Simulation summary

| crystal | space group | case | method | remark | result |
|---|---|---|---|---|---|
| reaction SiCH3* → CH3* + Si* on Si-terminated NbSi2(10-12) precovered with 9.8 C per nm² | - | supercell area of 1.53 nm² | harmonic transition-state theory on optB88-vdW//rev-vdW-DF2 | the same calculation in rev-vdW-DF2 missed its lab check on clean surfaces' barriers; the surface itself rearranges; the layer rearranges into a lower form than its reference; the layer has a lower arrangement that the search missed; counts from the reactant's rearranged layer; the top may be too high, as its layer is in a higher form than the reactant's; the search may have missed a lower arrangement of the layer; may include a further rebuilding of the surface; the layer is metastable | log10 k_fwd (s⁻¹) at 200 °C -5.4; log10 k_fwd (s⁻¹) at 300 °C -2.3; log10 k_fwd (s⁻¹) at 400 °C -0.1 |
| wurtzite aluminum nitride | P63mc, #186 | pair made of a Hf substitutional on Al and a Ca substitutional on Al, charge -1, spin 1/2, about C1 symmetry, nucleus: Al with 4 N at 1.89 to 1.92 Å, 2.99 Å from the atom with the most spin | PBEsol on HSE06 geometries | - | quadrupole coupling constant CQ(²⁷Al) -1.81 MHz; ∫(ρ↑ − ρ↓) dV over the atom's Voronoi cell 0.096 electrons |
| amorphous In-Ga-Zn-O (In:Ga:Zn = 10:1:1) | - | O atom (bonded to 3 In at 2.07 to 2.19 Å), melt-quench model no. 5, without defects | r2SCAN with semicore states | such values missed their lab check; a learned potential made the glass | NQCC C_Q for ¹⁷O 5.12 MHz |
| zinc blende gallium(III) arsenide | F-43m, #216 | pair made of an As-site vacancy and a Te substitutional on As, M_tot = 0 μ_B at q = +2, M_tot = 1 μ_B at q = +1 | DFT (r2SCAN) | one charge is never the lowest (negative U); such values missed their lab check | lattice relaxation energy in charge state +2, starting from the relaxed structure of charge state +1 0.41 eV; lattice relaxation energy in charge state +1, starting from the relaxed structure of charge state +2 0.45 eV |
| rutile SnO2 | P42/mnm | Ta on Sn's site, in its lowest form at each charge | DD-r2SCAN | not checked against measurements | P_min (q = +1, EF at VBM), lowest principal value of the elastic dipole tensor Pij (P > 0 for expansion) -5.1 eV; middle principal elastic dipole moment at charge +1, Fermi level at VBM (sign convention: positive expands the crystal) -3.5 eV; largest principal value of the elastic dipole tensor in charge state +1 with the Fermi level at the VBM (positive for lattice expansion) -0.5 eV |
| AlTi2C | P63/mmc, #194 | interstitial He, preferred site, He with 2 Ti and 3 Al as neighbors, referenced to gas-phase He | DFT (r2SCAN) | not checked against measurements | solution energy E_sol excluding zero-point energy 2.46 eV; dissolution energy including zero-point vibrational energy 2.53 eV |
| HCHO(ads) on PF3-precovered Ir(111) with a PF3 areal density of 2.9 × 10^14 cm⁻² | - | supercell area of 1.03 nm² | rev-vdW-DF2 | this method missed its lab check on clean surfaces | Ead (negative = bound) -1.07 eV |
| hydroxylated β-Ga2O3(010) at a terminal OH coverage of 5.8 nm⁻² and a bridging OH coverage of 5.8 nm⁻² | - | adsorbed product of the step OH* + CF3COOH → O2CCF3* + H2O, adsorbate coverage of 0.73 per nm² | r2SCAN on r2SCAN+rVV10 geometries | the product may have lower forms | vacuum-level shift upon adsorption (vs. the adsorbate-free surface) 0.38 eV |
| amorphous In-Ga-Zn oxide (In:Ga:Zn = 5:1:3) | - | O atom (bonded to 1 In, 1 Ga and 2 Zn; 3.30 Å from the defect) at an O vacancy with one H 2.5 Å away (charge -1; as H on metal; the missing O was bonded to 2 In, 1 Ga and 1 Zn; the metals nearest to the vacant site are In at 1.8 Å, In at 1.9 Å, In at 2.7 Å, In at 3.3 Å and Ga at 3.6 Å) | DFT (r2SCAN) | not checked against measurements; a learned potential made the glass; it may ionize in a larger cell; metals trap two of the electrons, and in HSE06 such forms are almost never as stable as charge +1; without the cell's charged background, about 0.2 eV higher per unit of positive charge; with the core hole its sign may differ | O 1s XPS binding energy shift (initial-state approximation) referenced to the mean of all O sites in the defect-free film 0.21 eV; O 1s binding energy shift in the initial-state approximation, relative to the same atom without the defect -0.05 eV |
| amorphous In-Ga-Zn-O (In:Ga:Zn = 3:2:1) | - | O atom (neighbours Ga at 1.79 Å (which has 4 O), Zn at 1.99 Å (5 O), In at 2.17 Å (6 O); 3.92 Å from the defect) at an O vacancy (charge 0; the missing O was bonded to 2 In, 1 Ga and 1 Zn; nearest metals In at 1.7 Å, Ga at 1.8 Å, Zn at 2.2 Å, In at 2.4 Å and In at 3.4 Å) | r2SCAN with half a core hole | such values missed their lab check; a learned potential made the glass | O K-edge absorption onset shift relative to the same atom without the defect -0.41 eV; O K-edge XAS centroid shift vs. the same atom in the defect-free structure 0.10 eV |
| *Hf(NH)Br + *H → *Hf(NH) + *HBr on the mixed Hf/N-terminated HfN(100) surface | - | - | optB88-vdW//rev-vdW-DF2 | the same calculation in rev-vdW-DF2 missed its lab check; freeing the products takes more than this barrier; probably too high; only an estimate, as no saddle converged; a reactant or product has no intact minimum | activation barrier with respect to the separately adsorbed reactants 3.68 eV |
| first intermediate in the aqueous oxidation of the Ge-Si bond of Ge(OH)F2-SiH3 (a cluster model of SiGe) by HO2⁻ | - | 3 further explicit waters, etchant at 1 mol/L, multistep oxidation; at this point: adduct | B3LYP-D4/C-PCM | - | r(Ge–Si_leaving) 2.399 angstrom |
| dried amorphous SiO2, with strained, exposed Si and 1.4 free OH per nm² | - | adsorbed product of the step O-H* + AlMe3 → O-AlMe2* + CH4, coverage 0.69 per nm² | r2SCAN on r2SCAN+rVV10 geometries | one small patch, and a learned potential made the glass; the surface is metastable, as it has a lower form; the product may have lower forms | vacuum-level shift upon adsorption (vs. the adsorbate-free surface) 0.16 eV |
| As dangling bond backed by one As atom, one Ga atom and one In atom near the Al2O3 interface with the As-terminated (001) face of In0.5Ga0.5As | - | 1.4 Å into the In0.5Ga0.5As from interface 2, the lower As-terminated (001) face of In0.5Ga0.5As against Al2O3, total charge 0, reaction: among the atoms of As• + H2S, a step that forms As-S | HISS | one path at one site in one model; a more direct path may be much lower; a doubtful saddle; no saddle lies above both ends; not checked against measurements | back-reaction barrier, Eb,rev 0.28 eV |
| interstitial O near the interface of HfO2 on Si(001) | - | 0.6 Å into the Si from interface 2, the lower (001) face of Si against HfO2, bonded to 2 Si at charge 0, bonded to 1 Hf + 1 Si at charge -2 | TASK | one site in one model; a metastable level in HSE06; includes a wider rearrangement of the stack; its rebonding leaves an atom further out short of a bond; the defect moves or rebonds away from this site; its depth differs with its charge; the same calculation in HSE06 missed its lab check | (-1/-2) charge transition level above the Si VBM 0.76 eV |
| Al3InAs4 | P-43m, #215 | interstitial Co, alloy with an ordered atomic arrangement | hybrid DFT (HSE06) | a lower state may be missing; less sure for a partly filled d or f shell; a charge may not be stable; this method missed its lab check | (1+/2+) double donor level above the valence band 0.14 eV; (1+/2+) double donor level below the conduction band 2.01 eV |
| amorphous InGaZnO4 surface carrying 6.9 × 10¹⁴ OH/cm² | - | band of the Si-H stretch of SiH2 bonded to N and O (the lower in wavenumber of 2 such; one mode per cell) at the reacting site before the step O-H* + O-SiH2(NHtBu)* → (O)2SiH2* + tBuNH2 (earlier: SiH2(NHtBu)2 binds at O-H and loses NHtBu as tBuNH2), 1.2 nm² surface cell | rev-vdW-DF2 | one small patch, and a learned potential made the glass | average length of the stretching bonds 1.501 angstrom |
| reaction HBr* → Br* + H* on Si-terminated Mo3Si(110) precovered with 7.4 Br per nm² | - | supercell area of 1.35 nm² | harmonic transition-state theory on r2SCAN+rVV10//rev-vdW-DF2 | the same calculation in rev-vdW-DF2 missed its lab check on clean surfaces' barriers; the layer rearranges into a higher form than its reference, and a lower one may exist | log10 k_fwd (s⁻¹) at 200 °C 2.0; log10 k_fwd (s⁻¹) at 300 °C 3.8; log10 k_fwd (s⁻¹) at 400 °C 5.0; base-10 logarithm of the per-site reverse rate constant in s⁻¹ at 300 °C and unit coverages 3.4; base-10 logarithm of the reaction probability per incident gas molecule at 300 °C, if not blocked by the layer -8.4 |
| gadolinium-doped HfO2 in the polar Pca2_1 phase, Gd on 12.5% of cation sites with compensating V_O on 3.12% of O sites | - | Hf28Gd4O62 SQS (one configuration), (111) film strained biaxially by 0%, collective polarization reversal, anions crossing the cation planes, Pbcm-mediated | r2SCAN+rVV10 | this method missed its lab check; real films switch at far lower fields | theoretical intrinsic coercivity from the steepest slope of the polarization-reversal path, forward 22.4 MV/cm; backward intrinsic coercive field (maximum-slope estimate from the switching path) 30.0 MV/cm |
| uncovered (111) face of platinum | - | Ti atom (in C6H18N3Ti; bonded to 3 N, and to 3 Pt of the surface) of the adsorbed product of the step Ti(NMe2)4 → Ti(NMe2)3* + NMe2*, adsorbate coverage of 0.94 per nm² | PBEsol ΔSCF on r2SCAN+rVV10 geometries | not checked against measurements; the program warned about the relaxation's electronic state; the product may have lower forms; less sure for a transition metal in a compound | core-level Ti 2p3/2 binding-energy shift (relative to Ti bonded to 4 N in gaseous Ti(NMe2)4, after adding the adsorbate-free surface's work function) 0.39 eV |
| gas-phase ligand exchange Pt(CH3)3Cp + SiH3N(CH3)2 → Pt(N(CH3)2)(CH3)2Cp + SiH3CH3 | - | - | transition-state theory with Eckart tunneling on r2SCAN-D4//ωB97X-D3(BJ) | not checked against measurements | log₁₀[k∞(100 °C)/(cm³ molec⁻¹ s⁻¹)] -41.2; log₁₀[k∞(200 °C)/(cm³ molec⁻¹ s⁻¹)] -36.1; log₁₀[k∞(300 °C)/(cm³ molec⁻¹ s⁻¹)] -32.7; log₁₀[k∞(400 °C)/(cm³ molec⁻¹ s⁻¹)] -30.3 |
| cubic indium(III) phosphide | F-43m, #216 | P-on-In antisite, charge +1, spin 1/2, about C3v symmetry, nucleus: In with 4 P at 2.56 to 2.57 Å, 10.51 Å from the atom with the most spin, mean of 3 alike | DD-PBE0 on HSE06 geometries | its structure isn't quite that of the measured centre; the isotropic part lacks core polarization | indium-115 isotropic HFC constant 27.8 MHz; ¹¹⁵In anisotropic HF coupling A_aniso (A∥ = A_iso + 2A_aniso) 1.04 MHz |
| B_C substituent at a C dangling-bond site with three Si back-bonds near the Al2O3/4H-SiC(0001) interface | - | 1.1 Å inside 4H-SiC from interface 2, Al2O3/4H-SiC on the (000-1) C face | DFT (r2SCAN) | one site in one model; the same calculation in HSE06 missed its lab check | (+1/0) charge transition level above the VBM of 4H-SiC 0.06 eV; (0/-1) charge transition level above the VBM of 4H-SiC 1.40 eV; (-1/-2) charge transition level above the VBM of 4H-SiC 2.24 eV |
| wurtzite gallium(III) nitride | - | pair made of a Ga-site vacancy and a Ge substitutional on Ga, M_tot = 1 μ_B at q = -1, M_tot = 0 μ_B at q = -2 | DD-r2SCAN | - | total mass-weighted distortion ΔQ (-1/-2) 1.63 amu^½ Å; maximum displacement of any atom between the q = -1 and q = -2 geometries 0.10 angstrom |
| reconstructed, initially clean β-Si3N4(0001) surface with 9.3 adsorbed H atoms per nm² | - | 1.50 nm² supercell | RPBE//r2SCAN+rVV10 | a rebuilt layer, which a real surface needn't reach | change in vacuum level on surface modification, aligned to the potential in the slab interior -1.10 eV |
| Ru(EtCp)2 adsorbed on Al-terminated RuAl(100) precovered with 6.2 CH3 per nm² | - | 1.61 nm² cell | optB88-vdW//rev-vdW-DF2 | the same calculation in rev-vdW-DF2 missed its lab check on clean surfaces | Ead (negative = bound) -1.01 eV |
| amorphous Ga-Zn mixed oxide with a molar Ga-to-Zn ratio of 1:5 | - | Zn atom (bonded to 4 O; 3.60 Å from the defect) at interstitial H (charge -1; as H on metal; nearest metals Zn at 1.7 Å, Zn at 1.7 Å, Ga at 2.9 Å, Zn at 3.2 Å and Zn at 3.2 Å) | LAK on r2SCAN geometries | such values missed their lab check; a learned potential made the glass; usually not the lowest form at this charge | C_Q(⁶⁷Zn) 19.4 MHz |
| amorphous In-Ga mixed oxide with a molar In-to-Ga ratio of 1:1 | - | In atom (with a share of the trapped electrons; neighbours O at 2.12 and 2.22 Å; nearest metal Ga at 3.09 Å; 2.48 Å from the defect) at an O vacancy holding one H (charge -1; as H on metal; the missing O was bonded to 2 In and 1 Ga; nearest metals Ga at 1.9 Å, In at 2.3 Å, In at 2.5 Å, In at 3.6 Å and Ga at 3.7 Å) | DFT (r2SCAN) | such values missed their lab check, which had only other elements; a learned potential made the glass; it may ionize in a larger cell; metals trap two of the electrons, and in HSE06 such forms are almost never as stable as charge +1; the sign means little, as η is near 1 | C_Q (e²qQ/h) of ¹¹⁵In 365 MHz; asymmetry parameter η of the electric field gradient tensor 0.85 |
| ZnH(C2H5) + H2 → ZnH2 + C2H6 (gas-phase protonolysis) | - | - | r2SCAN-D4//ωB97X-D3(BJ) | - | ΔrH(298 K) -37.0 kJ/mol |
| ZrCl4 on the hydrogen-terminated diamond (111) surface (one H per top-layer C atom) | - | molecularly adsorbed at 1.14 per nm² | r2SCAN+rVV10 | - | net charge of the adsorbed species by Bader partitioning -0.02 e; adsorption-induced vacuum level shift 0.04 eV |
| TiN(100) with O on N sites, 5.6 per nm², starting from the bare surface | - | recoil ejection of TiO from the surface, one trajectory at a recoil energy of 11.17 eV, collective outward-normal kick to TiO including bridging ligands, 3 Ti-N, 1 Ti-O and 4 O-Ti surface bonds, Ti 0.27 Å below the highest atom, 0.71 nm² cell, 0 K | r2SCAN molecular dynamics | - | change in TiO height from 0 to 9.2 fs 0.52 angstrom; change in TiO height from 0 to 19.35 fs 1.05 angstrom; change in TiO height from 0 to 30.47 fs 1.56 angstrom; change in TiO height from 0 to 43.15 fs 2.04 angstrom; change in TiO height from 0 to 60.35 fs 2.57 angstrom; change in TiO height from 0 to 79.23 fs 3.06 angstrom |
| amorphous In-Ga-Zn-O (In:Ga:Zn = 1:2:1) | - | In atom (bonded to 5 O; 3.01 Å from the defect) at interstitial H (charge -1; as H on metal; nearest metals Ga at 1.6 Å, Zn at 2.6 Å, Ga at 2.8 Å, Zn at 2.9 Å and In at 3.0 Å) | DFT (r2SCAN) | not checked against measurements; a learned potential made the glass; usually not the lowest form at this charge; includes a lasting rearrangement of the glass; without the cell's charged background, about 0.2 eV higher per unit of positive charge; with the core hole its sign may differ | In 1s XPS binding energy shift (initial-state approximation) referenced to the mean of all In sites in the defect-free film 0.33 eV; In 1s binding energy shift in the initial-state approximation, relative to the same atom without the defect -0.12 eV |